{"compound": "cubic TaN (tantalum nitride)", "space_group": "Fm-3m", "system": "random substitution of nitrogen by hydrogen, 5.8 defects per 100 lattice sites, i.e. 12% of the N sublattice", "method": "DFT (PBEsol)", "remark": "the perfect host distorts too; part may come from the host's own distortion", "RMS atomic displacement from lattice sites [angstrom]": 0.13, "largest principal strain against the perfect crystal at equal volume (in any cell, uncertain by up to 2 points) [%]": 0.9}
{"compound": "cubic Al₃Sc (scandium trialuminide)", "space_group": "Pm-3m", "system": "random vacancies on the Sc sublattice, 5.8 defects per 100 lattice sites, i.e. 23% of the Sc sublattice", "method": "DFT (PBEsol)", "RMS atomic displacement from lattice sites [angstrom]": 0.07, "largest principal strain against the perfect crystal at equal volume (in any cell, uncertain by up to 2 points) [%]": 0.1}